With transition-state theory on optB88-vdW//r2SCAN+rVV10, we obtain for MoCl5 adsorbed on a full inhibitor layer of CF3C2H4SH (bound by CF3C2H4SH + NH2* → C3H4SF3* + NH3; 3.4 per nm²), less one molecule per cell, on non-crystalline Si3N4 with 4.3 surface NH2 and 4.3 surface NH per square nanometer (1.16 nm² supercell, gas pressure 10 Pa) (remark: not checked against measurements; one patch of a glass that a learned potential made; the reference layer relaxed to a lower form; the slab has a lower form; with estimated vibrations) a log10 of the equilibrium fractional coverage by the intact molecule, ignoring reactions (400 °C) of -5.6. Calculations on Mo(CO)6 adsorbed on a full inhibitor layer of octylphosphonic acid (bound by OctPO3H2 → PC8H18O3* + ½ H2; 5.4 per nm²), less one molecule per cell, on clean W(110) surface (1.48 nm² supercell, gas pressure 10 Pa) with transition-state theory on r2SCAN+rVV10 (remark: not checked against measurements; the reference layer relaxed to a lower form; with estimated vibrations) yield a log10 of the equilibrium fractional coverage by the intact molecule, ignoring reactions (250 °C) of -8.2. With transition-state theory on rev-vdW-DF2//r2SCAN+rVV10, we obtain for methanethiol adsorbed on amorphous SiO2 with 4.1×10¹⁴ OH/cm² (1.45 nm² supercell, gas pressure 10 Pa) (remark: not checked against measurements; one patch of a glass that a learned potential made; the slab has a lower form) a log10 of the equilibrium fractional coverage by the intact molecule, ignoring reactions (250 °C) of -5.7. Calculations on RuO4 adsorbed on amorphous HfO2 with 6.7 F per nm² (1.19 nm² cell, gas at 10 Pa) with transition-state theory on HSE06-D3(BJ)//r2SCAN+rVV10 (remark: not checked against measurements; one patch of a glass that a learned potential made; the slab has a lower form) yield a log10 of the equilibrium fractional coverage by the intact molecule, ignoring reactions (250 °C) of -4.0. Calculations on benzaldehyde adsorbed on amorphous Al2O3 with 7.2×10¹⁴ OH/cm² (1.11 nm² supercell, gas pressure 10 Pa) with transition-state theory on rev-vdW-DF2//r2SCAN+rVV10 (remark: not checked against measurements; one patch of a glass that a learned potential made; the slab has a lower form) yield a log10 of the equilibrium fractional coverage by the intact molecule, ignoring reactions (250 °C) of -4.3. Calculations on bis(ethylbenzene)molybdenum adsorbed on a full inhibitor layer of (dimethylamino)trimethylsilane (bound by SiMe3(NMe2) → SiC5H14N* + ½ H2; 2.0 per nm²), less one molecule per cell, on bare Mo(110) (1.54 nm² cell, gas at 10 Pa) with transition-state theory on rev-vdW-DF2//r2SCAN+rVV10 (remark: not checked against measurements; a structure isn't fully relaxed; with estimated vibrations) yield a log10 of the equilibrium fractional coverage by the intact molecule, ignoring reactions (250 °C) of 0.0. Calculations on (cyclopentadienyl)tris(dimethylamido)hafnium adsorbed on a full inhibitor layer of iodoethane (bound by EtI → C2H4* + I* + ½ H2; 2.5 per nm²), less one molecule per cell, on clean Ru(0001) surface (1.57 nm² supercell, gas pressure 10 Pa) with transition-state theory on r2SCAN+rVV10 (remark: not checked against measurements; with estimated vibrations) yield a log10 of the equilibrium fractional coverage by the intact molecule, ignoring reactions (250 °C) of 0.0.